Calculated properties

CH3F(ads) on Rh(211) by detailed balance with unit sticking on optB88-vdW//rev-vdW-DF2 (remark: the same calculation in rev-vdW-DF2 missed its lab check on binding energies) -> log₁₀ of the desorption rate coefficient in s⁻¹ at 200 °C 10.6, log₁₀ of the desorption rate coefficient in s⁻¹ at 300 °C 11.1, log₁₀ of the desorption rate coefficient in s⁻¹ at 400 °C 11.5
one added water molecule (whole or as two hydroxyls) in amorphous Ga-Zn oxide (Ga:Zn = 1:2), charge 0, as two hydroxyls, with O bonded to Ga at 1.87 Å, Zn at 1.98 Å, and O bonded to Zn at 1.95 Å, Zn at 2.03 Å, Zn at 2.05 Å by r2SCAN (remark: a learned potential made the glass) -> maximum harmonic wavenumber ν̃_max of the defect atoms, host held fixed 2928 1/cm, mean q_Bader of that O -1.31 e
gas-phase dipolar dissociation CF3CH2OH + e⁻ → CF3CH2⁺ (rearranged) + OH⁻ + e⁻, parent molecule: 2,2,2-trifluoroethanol by ωB97M-V//ωB97X-D3(BJ) (remark: not checked against measurements) -> minimum energy thermochemically required for the reaction at 0 K 11.19 eV
reaction Ru(Me-amd)* + O* → Ru(CH3NC(CH2)NCH3)* + OH* on Ru(10-11), Me-amd: N,N'-dimethylacetamidinate by RPBE//rev-vdW-DF2 (remark: the barrier may be too low, as DFT didn't follow the whole path) -> activation barrier with respect to the separately adsorbed reactants 0.81 eV
rutile-type TiO2 with 3 Zr substituted for Ti per 8 formula units, single stress-free SQS cell, Cm, axes as in undistorted rutile, a ≤ b by PBEsol (remark: the same calculation in r2SCAN+rVV10 missed its lab check; the cell is polar, so this may be a frozen ferroelectric's response; undoped rutile TiO2 comes out much too soft) -> frequency of the a-polarised soft phonon 160 1/cm, polar soft-mode frequency ω_SM along b 160 1/cm, soft-mode frequency along the c axis 78 1/cm, soft-mode fraction of the ionic dielectric constant along a 0.53, ratio of the soft-mode dielectric strength to the ionic permittivity along b 0.46, relative weight of the soft mode in the phonon part of the permittivity (E ∥ c) 0.19
monoclinic IGZO in P2/m, vacancy-magnesium pair (V_O–Mg_Zn), ordered cations, at the O site with nearest neighbours 3 In + 1 Zn (d_avg = 2.12 Å), spin moment 0 μB in the +2 charge state and 1 μB in the +1 charge state by HISS (remark: one charge is never the lowest (negative U); the pair isn't bound at some charges; such barriers missed their lab check, and real ones can be far lower) -> classical barrier to hole trapping by the defect in charge state +1, from configuration-coordinate curves 1.12 eV
MoCl3(NH2)⁻ formation by electron attachment to gas-phase MoCl4(NH2) with loss of a neutral chlorine atom by PBE0-D3(BJ)//ωB97X-D3(BJ) (remark: not checked against measurements) -> minimum energy thermochemically required for the reaction at 0 K 0.20 eV
amorphous SiO2 surface carrying 4.1 × 10¹⁴ OH/cm², band of the Si-O stretch of OH bonded to Si (mixed with the motion of the slab's own bonds; the lower in wavenumber of 2 such; one mode per cell) at the reacting site before the step O-H* + Si(nPr)Cl3 → O-Si(nPr)Cl2* + HCl, supercell cross-section 1.5 nm² by r2SCAN+rVV10 (remark: not checked against measurements; one small patch, and a learned potential made the glass; less sure, as it couples to atoms that were held) -> IR intensity per cell from the dynamic dipole normal to the surface 10 km/mol
cubic gallium arsenide in F-43m, S on As's site at the Ga core of the perfect 60° dislocation, Burgers vector 1/2⟨110⟩, line along ⟨110⟩, glide plane (111), core structure: glide set, with a 5/7 ring and a single period, one defect per 16.0 Å of line by r2SCAN -> distance between sulfur and its closest atom in the bulk, charge +1 2.49 Å, Löwdin charge of S in the bulk, charge state +1 -0.10 e
gas-phase dissociation B(CH2tBu)Cl2 → BCl2 + CH2tBu by PBE0-D3(BJ)//ωB97X-D3(BJ) (remark: not checked against measurements) -> D_0 4.25 eV
homolytic cleavage of the Ge–S bond in gaseous GeS by r2SCAN-D4//ωB97X-D3(BJ) (remark: not checked against measurements; an atom's spin-orbit lowering may be too small) -> D_0 5.70 eV
Gd–Ce co-doped polar o-phase ZrO2 (Pca2_1) with Gd on 6.25% and Ce on 3.12% of cation sites, compensated by vacancies on 1.56% of O sites, zero stress, one Zr29Gd2CeO63 special quasirandom structure (SQS) by PBEsol -> average clamped static dielectric constant 27.8, static dielectric constant for E ∥ a (long axis), clamped cell 23.3, ε_b at fixed strain (static) 29.3, κ along the polar axis c (static, fixed strain) 30.7
EtI adsorbed on hydroxylated anatase TiO2(001), with 4.7 terminal OH per nm², undissociated, 0.78 molecules/nm² by r2SCAN+rVV10 (remark: the real surface's reconstruction is left out) -> shortest bond from adsorbate I to surface Ti 3.65 Å, largest I-C bond length change upon adsorption 0.007 Å, largest C-H bond length change upon adsorption -0.004 Å, largest change in C–C bond distance upon adsorption -0.003 Å
polar o-phase (Pca21) HfO2 (110) film with 8 layers of metal ions and vacuum on both sides, polar c direction, ε_∥ = +1.5% (biaxial), both faces bare by one-shot HSE06 on r2SCAN+rVV10 orbitals and geometries (remark: not checked against measurements) -> surface energy per unit area (mean of both faces, relative to the equally strained crystal) 1.59 J m-2, E_rel (ref. bulk m-phase, P21/c, at zero strain) 556.5 meV per cation, ΔE_bulk of the parent crystal at the same strain vs. the strain-free m-phase (P21/c) 89.0 meV per cation
amorphous ZrF4 (a-ZrF4), reaction Zr* + F* + Al(CH3)3(g) → Zr(CH3)* + AlF(CH3)2(g) at a top Zr atom (originally bonded to 6 F), 1.39 nm^2 surface supercell by r2SCAN+rVV10 (remark: not checked against measurements; one site of one small amorphous model) -> ΔE_uptake of the ligand 0.39 eV
gas-phase dissociation SiMe(CF3)⁺ → Si(CF3) + CH3⁺ by ωB97M-V//ωB97X-D3(BJ) (remark: not checked against measurements) -> energy of dissociation at 0 K 4.21 eV
gas-phase oxidative addition IrCp + SiH4 → IrH(SiH3)Cp by collision theory for hard spheres 5 Å across (remark: not checked against measurements; no saddle was found, and the real rate may be far lower; needs a change of spin, so may be far slower; may be far slower at low pressure) -> log₁₀ k_∞ at 100 °C (upper limit, singlet PES, k_∞ in cm³ molec⁻¹ s⁻¹) -9.4, log₁₀ k_∞ at 200 °C (upper limit, singlet PES, k_∞ in cm³ molec⁻¹ s⁻¹) -9.3, log₁₀ k_∞ at 300 °C (upper limit, singlet PES, k_∞ in cm³ molec⁻¹ s⁻¹) -9.3, log₁₀ k_∞ at 400 °C (upper limit, singlet PES, k_∞ in cm³ molec⁻¹ s⁻¹) -9.3
cubic cobalt disilicide in Fm-3m, substitutional rhenium impurity at the cobalt site (Re_Co) by r2SCAN -> Ω_rel (supercell size: 192 sites) 9.7 Å^3, minimum interatomic distance between the defect atom and Si 2.35 Å, displacement of the Re defect atom from its site center 0.44 Å, net atomic charge of the Re defect atom from Bader analysis -1.37 e
amorphous indium zinc oxide with an atomic In:Zn ratio of 1:1, O atom (bonded to 4 In; 3.37 Å from the defect) at interstitial H (charge -1; as H on metal; nearest metals Zn at 1.6 Å, In at 1.9 Å, Zn at 2.4 Å, Zn at 2.7 Å and In at 2.8 Å) by LAK on r2SCAN geometries (remark: such values missed their lab check; a learned potential made the glass; usually not the lowest form at this charge) -> ¹⁷O quadrupole coupling C_Q (eQV_zz/h) 2.76 MHz
rhombohedral GeRh3Y2 in R-3m, (10-10) single crystal, transport along [-12-10], fully diffuse surface scattering (p = 0) by r2SCAN + a Boltzmann size-effect model (remark: not checked against measurements; its bulk resistivity comes from a calculation that missed its lab check) -> 295 K resistivity of a 5 nm-thick film 60.8 μΩ cm, 295 K resistivity of a 10 nm-thick film 50.0 μΩ cm, 295 K resistivity of a 20 nm-thick film 44.5 μΩ cm
substitutional N on the O site in amorphous In-Ga-O (In:Ga = 1:2), at the position of a host O atom formerly bound to Ga (1.88 Å), Ga (1.91 Å) and Ga (1.95 Å) by HISS (remark: a learned potential made the glass; not checked against measurements, and a related check on crystals missed; a single hole may be bound too weakly; one site in one model) -> defect correlation energy U_eff 0.46 eV
hexagonal Al5Ba3 in P6_3/mmc, r2SCAN-relaxed structure by LAK -> specific Sharvin conductance, (0001) plane 0.235 ×10¹⁵ S/m², specific Sharvin conductance, (10-10) plane 0.194 ×10¹⁵ S/m², specific Sharvin conductance, (11-20) plane 0.196 ×10¹⁵ S/m², specific Sharvin conductance, (10-11) plane 0.212 ×10¹⁵ S/m²
a free-standing (0001) film of 2 cation layers cut from wurtzite (P63mc) AlN, bare, faces named by its polarization as cut by r2SCAN+rVV10 (remark: not checked against measurements; the film left that phase as it relaxed, and what it became depends on the search) -> excess stress per surface in the direction of the 3.10 Å cell edge (positive values tensile) -4.37 N/m, surface excess stress per side of the slab, at right angles to the 3.10 Å cell axis (negative if compressive) -4.38 N/m, absolute in-plane excess shear stress per surface parallel to the 3.10 Å cell edge 0.00 N/m
Cu(100) + 3.9 Cl/nm² (adsorbed on the bare surface), 1.01 nm^2 surface supercell by rev-vdW-DF2//r2SCAN+rVV10 (remark: r2SCAN+rVV10 missed its lab check on level shifts) -> WF 5.07 eV, Δφ vs. the unmodified surface 0.32 eV
organosilicate glass (SiCOH) with CH3/Si = 1/3 (Si30C10O55H30 model), one CH4 molecule, lowest-energy site in one cell, centered 2.52 Å from the nearest atom of the pristine glass, shortest H–H contact 2.38 Å by r2SCAN on r2SCAN+rVV10 geometries (remark: not checked against measurements; the glass is a bond-switching model) -> ΔE_sol (free gas → dissolved state, negative if exothermic) -0.06 eV
hexagonal zinc oxide in P6_3mc, WZ, (11-22)[11-2-3] shear loading, other σ_ij = 0 by HSE06 on r2SCAN geometries (remark: the same calculation in r2SCAN missed its lab check) -> ideal shear strength (estimated at the r2SCAN peak strain) 6.29 GPa
SiMe3(OMe) adsorbed on β-Si3N4(0001) with 6.0 NH2 and 6.0 NH per nm², undissociated, 0.67 molecules/nm² by HSE06-D3//r2SCAN+rVV10 (remark: not checked against measurements) -> adsorption energy (negative if bound) -0.54 eV
CH2NH_ad on N-term. ε-TaN(10-11) by rev-vdW-DF2 -> ΔZPE_ads 0.07 eV, net atoms-in-molecules (AIM) charge of the adsorbate -0.92 e, adsorbate-induced work function change, one adsorbate per 1.12 nm² -0.32 eV, highest harmonic wavenumber of the adsorbate 3387 1/cm
surface step cyclo[C(CH2CH3)(SiCl2)CHCHCHCH]* → cyclo[C(CH2CH3)(SiCl)CHCHCHCH]* + Cl* on the Ni-terminated δ-Ni2Si(100) surface, axes b < a < c by harmonic transition-state theory on rev-vdW-DF2 (remark: this method missed its lab check on barriers) -> log10(k_f/s⁻¹) at 200 °C 9.8, log10(k_f/s⁻¹) at 300 °C 10.3, log10(k_f/s⁻¹) at 400 °C 10.7, log10 k_b (s⁻¹ per site, unit coverages) at 300 °C 9.8
β-Ga2O3 in C2/m, P on O's site, on the 4i site with 3 Ga neighbours at a mean 1.87 Å, in the growth that favours it most, with chemical potentials relative to the elements of -0.64 eV for P and -3.21 eV for O by r2SCAN with HSE06 band edges (remark: not checked against measurements) -> energy of formation for net charge +2 with the electron chemical potential at the VBM -0.78 eV, energy of formation for net charge +1 with the electron chemical potential at the VBM 0.40 eV, energy of formation for net charge -1 with the electron chemical potential at the VBM 7.64 eV, defect formation energy at mid-gap 2.50 eV
zinc-blende gallium phosphide in F-43m, substitutional gold impurity at the gallium site (Au_Ga), net magnetization 3 μB (q = +1), 2 μB (q = 0) by DD-r2SCAN + one-dimensional multiphonon theory with HSE06 coupling (remark: the spin is unsure; such values missed their lab check badly, and real capture can be far faster) -> direct NMP hole capture cross section, 300 K, charge state 0 3.2e-14 cm²
bimolecular gas-phase exchange AlH(CH3)2 + SiH2Cl2 → AlH2(CH3) + SiHCl2CH3 by PW6B95-D3(BJ)//ωB97X-D3(BJ) (remark: not checked against measurements) -> heat of reaction ΔH at 298 K -14.0 kJ mol⁻¹